| Crystal | Symmetry | System | Functional | Remark | Result |
|---|---|---|---|---|---|
| wurtzite-structure Al$_{0.75}$Sc$_{0.25}$N with 16.7% of its cation sites occupied by La | - | (0001) film, +2% epitaxial strain, one Al$_{28}$Sc$_{12}$La$_8$N$_{48}$ SQS supercell, single-domain state | DFT (r2SCAN) | not checked against measurements | piezoelectric coefficient e$_{33}$ 2.45 C/m²; piezoelectric coefficient e$_{31}$ -0.53 C/m²; piezoelectric coefficient e$_{15}$ -0.38 C/m²; thin-film piezoelectric stress constant e31,f (clamped) -1.96 C/m² |
| alpha-quartz SiO$_2$ | - | complex formed by a germanium-for-silicon substitution and a germanium-for-silicon substitution (Ge$_{\mathrm{Si}}$–Ge$_{\mathrm{Si}}$), charge 0, atom: O with 2 Ge at 1.74 Å, 1.7 Å from the defect | DFT (r2SCAN) | - | ground-state Bader charge of O -1.27 e; O Bader charge variation ΔQ with respect to the perfect lattice 0.36 e |
| thermal ALD of RuSi on Ru/Si-terminated CsCl-type RuSi(110) from Ru(tmm)(CO)3, then Si2H6 | - | doses: 10 Pa for 2 s then 100 Pa for 10 s, with 5 s purges, tmm: trimethylenemethane | a mean-field microkinetic model on rev-vdW-DF2 (worse than guessing on published processes) | this model missed its lab check; the model has no sink for the precursor's carbon, so any that stays limits growth; no growth of RuSi, with solid SiC favoured; that may be false, as this functional puts deposition too far uphill; not yet steady | net Ru atom uptake per ALD cycle at 300 °C 0.00 atoms/nm²; net Si atom uptake per ALD cycle at 300 °C 0.00 atoms/nm²; net Ru atom uptake per ALD cycle at 400 °C 0.00 atoms/nm²; net Si atom uptake per ALD cycle at 400 °C 0.0058 atoms/nm² |
| amorphous multicomponent oxide with In, Ga and Zn cations in a mole ratio of 1:1:2 | - | Ga atom (bonded to 5 O at 1.85 to 2.14 Å), no defects, quench #5 | HSE06 on r2SCAN geometries | such values missed their lab check; a learned potential made the glass | nuclear quadrupole coupling constant C_Q of ⁷¹Ga -20.7 MHz |
| adsorbed H$_2$O on Al/Ni-terminated NiAl(110) | - | - | r2SCAN+rVV10//rev-vdW-DF2 | the same calculation in rev-vdW-DF2 missed its lab check on binding energies | G$_{ads}$ (harmonic), 10 Pa, 200 °C 0.44 eV; G$_{ads}$ (harmonic), 10 Pa, 300 °C 0.65 eV; G$_{ads}$ (harmonic), 10 Pa, 400 °C 0.86 eV |
| ethylenediamine-mediated hydrolysis of the Si–Ge linkage in the SiGe model compound SiH$_2$(GeH$_3$)-GeH$_3$ under aqueous conditions | - | 3 additional explicit H₂O, etchant at 1 mol L⁻¹, associative reaction path | LC-ωPBE-D3(BJ)/SMD//B3LYP-D4 | this method missed its lab check | ΔG(separated reactants → reactant complex) at 25 °C 19.9 kJ mol⁻¹; ΔG‡(TS1) vs. separated reactants (Si–O formation, 25 °C) 68.0 kJ mol⁻¹; relative free energy ΔG of the adduct IM1 at 25 °C (separated reactants taken as zero) 55.8 kJ mol⁻¹; second-intermediate free energy referenced to the free reactants (bond broken, entering group bonded to the centre, 25 °C) 50.7 kJ mol⁻¹; relative Gibbs energy of the third transition state (hydrogen transfer, 25 °C, separated reactants = 0) 55.1 kJ mol⁻¹; G$_{rel}$ of the product complex (25 °C, reference: infinitely separated reactants) -29.8 kJ mol⁻¹ |
| wurtzite ZnO | No. 186 | nitrogen interstitial (N$_{\mathrm{i}}$), total spin moment of 2 μB in the +1 charge state and 1 μB in the 0 charge state | DD-r2SCAN | from an extrapolated curve; such values missed their lab check | lattice relaxation energy in charge state 0, starting from the relaxed structure of charge state +1 1.30 eV; electron–phonon coupling strength (Huang–Rhys factor) in charge state 0, from the geometry of charge state +1 32 |
| (001)Ge/GeO$_2$ structure | - | O atom (bonded to 2 Ge at 1.79 to 1.80 Å with an angle of 135°; 0.8 Å into the Ge from the interface) in a stack | r2SCAN ΔSCF on HSE06 geometries | atoms' shifts narrowly missed their lab check; one small model of the interface; includes this model's interface dipole | O 1s BE shift (reference: mean peak position inside the amorphous GeO$_2$ film) -1.12 eV |
| wurtzite AlN | - | missing aluminum atom (v$_{\mathrm{Al}}$), charge -1, spin 1, about Cs symmetry, nucleus: N with 3 Al at 1.79 to 1.82 Å, 3.37 Å from the atom with the most spin, mean of 2 alike | hybrid DFT (HSE06) | - | isotropic part of the nitrogen-14 hyperfine tensor 4.36 MHz; ¹⁴N anisotropic hyperfine constant b (A∥ = a + 2b) 2.53 MHz; spin density integrated over the atom's Voronoi cell 0.105 electrons; PAW-sphere s spin population of the atom 0.004 electrons; p-orbital spin population in the atom's PAW sphere 0.073 electrons |
| interlayer of oxygen (27.8 atoms/nm²) sandwiched between the Al-terminated and Al$_2$-terminated (110) surfaces of θ-phase CuAl$_2$ | - | stack order bottom → top, close-packed rows ∥ | LAK + Landauer transport | the same calculation in r2SCAN missed its lab check on sharp joins of pure metals; an idealized interface; may not be converged; tunneling, so only an order of magnitude; a lower structure may exist | specific resistance 434 fΩ m²; mean electron reflection probability 99.7 %; Landauer G/A 0.002299 ×10¹⁵ S/m² |
| reaction N(CH$_3$)$_2$* + O* → CH$_3$NCH$_2$* + OH* on the Ru(0001) surface | - | - | optB88-vdW//rev-vdW-DF2 | not checked against measurements | ΔE$_{rxn}$ (species adsorbed separately) 0.40 eV |
| isolated neutral B–Nb atom pair | - | lowest-energy state found, separate α and β spatial orbitals | scalar-relativistic r2SCAN | - | net unpaired electron count at an internuclear distance of 0.4 Å 2; net unpaired electron count at an internuclear distance of 0.45 Å 2; net unpaired electron count at an internuclear distance of 0.5 Å 2; net unpaired electron count at an internuclear distance of 0.6 Å 2; net unpaired electron count at an internuclear distance of 1 Å 2; net unpaired electron count at an internuclear distance of 1.1 Å 2 |
| hexagonal La$_3$HfBi$_5$ | No. 193 | r2SCAN-optimized geometry | HSE06 + Boltzmann transport with a constant mean free path | the same calculation in r2SCAN missed its lab check; without dispersion, so weakly bound layers or chains may lie too far apart; so anisotropic that a polycrystal's value can lie far from the mean | weak-field ordinary Hall coefficient at 295 K with the magnetic field along the a axis 13.9 ×10⁻¹⁰ m³/C; low-field ordinary Hall coefficient R$_H$ at 295 K for B ∥ c -6.47 ×10⁻¹⁰ m³/C; 295 K ordinary Hall coeff. (low field, avg. over directions, − for electrons, + for holes) 7.14 ×10⁻¹⁰ m³/C |
| the gas-phase ion-pair formation e⁻ + TiCpF2 → TiCpF⁺ + F⁻ + e⁻ | - | - | r2SCAN-D4//ωB97X-D3(BJ) | not checked against measurements | thermodynamic threshold energy at 0 K 9.40 eV |
| bare Mo(110) slab | - | reaction Mo(NMe2)4 → Mo(NMe2)3* + NMe2* (Mo(NMe2)4 = tetrakis(dimethylamido)molybdenum) at a full inhibitor layer of bis(dimethylamino)dimethylsilane (bound by SiMe2(NMe2)2 → SiC6H17N2* + ½ H2; 2.0 per nm²), cell footprint 1.54 nm² | rev-vdW-DF2//r2SCAN+rVV10 | not checked against measurements; a product has no bond to the surface, and might desorb; the inhibitors move aside, over an unknown barrier | ΔE$_r$ for forming the adsorbed products from the non-interacting reactants 0.75 eV |
| Al/o-Hf$_{0.5}$Zr$_{0.5}$O$_2$/Al stack in short circuit ((001)-oriented Pca2_1 film, (110)-oriented metal) | - | 8 cation planes in the ordered alloy film, lattice mismatch taken up by straining the fcc aluminum, sharp-interface monodomain model, polarization relative to the cubic fluorite parent | r2SCAN+rVV10 | not checked against measurements; the electrode is strained by up to 6.9%; an electrode reconstructed | polarisation along the film normal at mid-thickness as a proportion of its bulk value 106 % |